Simulation summary

| Crystal | Space group | Case | Theory | Result |
|---|---|---|---|---|
| TaCoAl5 | P4/mmm | neutral Ta-on-Al antisite defect (12-fold site), 28 atoms/cell | PBEsol+DMFT | largest screened d-shell local moment in the paramagnetic phase 0.070 Bohr magnetons; maximum instantaneous local moment of a d shell 1.282 Bohr magnetons |
| MnAsS4 | - | sheet | PBEsol+DMFT | largest screened d-shell local moment in the paramagnetic phase 2.433 Bohr magnetons; maximum instantaneous local moment of a d shell 2.819 Bohr magnetons |
| Li10CuAgO8 | C2/m | - | PBEsol+DMFT | largest screened d-shell local moment in the paramagnetic phase 0.000 Bohr magnetons; maximum instantaneous local moment of a d shell 0.815 Bohr magnetons |
| AgSnCrSe3(010) surface | Cmcm | 21.5 Å thick | PBEsol+DMFT | largest screened d-shell local moment in the paramagnetic phase 3.250 Bohr magnetons; maximum instantaneous local moment of a d shell 3.464 Bohr magnetons |
| T′-La4Ni3O8 | - | substitutional S on the Ni site (site 2 of 2), 1 out of 6 | PBEsol+DMFT | largest screened d-shell local moment in the paramagnetic phase 0.629 Bohr magnetons; maximum instantaneous local moment of a d shell 1.058 Bohr magnetons |
| Mn5NiS8 | I-4m2 | - | PBEsol+DMFT | largest screened d-shell local moment in the paramagnetic phase 3.650 Bohr magnetons; maximum instantaneous local moment of a d shell 3.815 Bohr magnetons |
| Co3Si | I4/mcm | substitutional Ge on the Si site, 1 out of 8 | PBEsol+DMFT | largest screened d-shell local moment in the paramagnetic phase 0.361 Bohr magnetons; maximum instantaneous local moment of a d shell 1.458 Bohr magnetons |
| CrAuSe4 | P2/m | neutral Au vacancy defect, 24 atoms/cell | PBEsol+DMFT | largest screened d-shell local moment in the paramagnetic phase 3.316 Bohr magnetons; maximum instantaneous local moment of a d shell 3.525 Bohr magnetons |
| Hf3ZrCo4 | R-3m | neutral Hf vacancy defect (site 1 of 2), 32 atoms/cell | PBEsol+DMFT | largest screened d-shell local moment in the paramagnetic phase 0.588 Bohr magnetons; maximum instantaneous local moment of a d shell 1.528 Bohr magnetons |
| WTiO4 | - | slab model of the (110) surface, ~7 Å thick ({100} of the parent tetragonal lattice), outermost O replaced by Te | PBEsol+DMFT | largest screened d-shell local moment in the paramagnetic phase 0.091 Bohr magnetons; maximum instantaneous local moment of a d shell 1.372 Bohr magnetons |
| CrGaSe3 | Cc | substitutional Pb on the Cr site, 1 out of 6 | PBEsol+DMFT | largest screened d-shell local moment in the paramagnetic phase 3.280 Bohr magnetons; maximum instantaneous local moment of a d shell 3.477 Bohr magnetons |
| Heusler Co2MnGa | - | substitutional Pb on the Ga site, 1 out of 8 | PBEsol+DMFT | largest screened d-shell local moment in the paramagnetic phase 3.393 Bohr magnetons; maximum instantaneous local moment of a d shell 3.581 Bohr magnetons |
| Co8Al(001) surface | I4/mmm | 5.2 Å thick | PBEsol+DMFT | largest screened d-shell local moment in the paramagnetic phase 1.427 Bohr magnetons; maximum instantaneous local moment of a d shell 1.806 Bohr magnetons; quasiparticle mass enhancement 1/Z 4.189 |
| BaInVF6 | P3m1 | - | PBEsol+DMFT | largest screened d-shell local moment in the paramagnetic phase 1.963 Bohr magnetons; maximum instantaneous local moment of a d shell 2.082 Bohr magnetons |
| IrCo9 | P-6m2 | Pd substituting for Co (site 1 of 5), 11.1% Pd | PBEsol+DMFT | largest screened d-shell local moment in the paramagnetic phase 1.071 Bohr magnetons; maximum instantaneous local moment of a d shell 1.697 Bohr magnetons |
| Pd6InSb | P-6m2 | - | PBEsol+DMFT | largest screened d-shell local moment in the paramagnetic phase 0.018 Bohr magnetons; maximum instantaneous local moment of a d shell 0.678 Bohr magnetons; quasiparticle mass enhancement 1/Z 1.036 |